Computed values

compound	symmetry	system	theory	remark	highest phonon wavenumber at q = 0 (without LO–TO splitting) [1/cm]
CaZrP2 (calcium zirconium phosphide)	R-3m	-	DFT (PBEsol)	without LO-TO splitting	327
Si3C	C2/m	-	r2SCAN meta-GGA	without LO-TO splitting	680
TiAg4Al intermetallic	Cmmm	-	MACE-MPA-0 (machine-learned potential)	without LO-TO splitting	233
La2Ru2GeSi	P4mm	external pressure of 6 GPa	PET-OMAD-S (machine-learned potential)	without LO-TO splitting	360
In2Ga2As3Sb	Amm2	in the unit cell of In2Ga2P3Sb	r2SCAN meta-GGA	without LO-TO splitting	263
In3Al2P3As2	R3m	external pressure of 1.5 GPa	HSE06 hybrid DFT	without LO-TO splitting	451
TiOs2Ge (titanium osmium germanide)	Fm-3m	-	PET-MAD-S 1.6 (machine-learned potential)	without LO-TO splitting	249
SrBaPCl	P3m1	-	DFT (PBEsol)	without LO-TO splitting	239
Ti3AuAl2	P4/mmm	-	HSE12	without LO-TO splitting	315
Ag2ZrP2	P-3m1	-	HSE06 hybrid DFT	without LO-TO splitting	294
CsYCdI6 (cesium yttrium cadmium iodide)	P312	-	DFT (PBEsol)	without LO-TO splitting	173
Ta3Ir5 intermetallic	Amm2	-	HSE06 hybrid DFT	without LO-TO splitting	220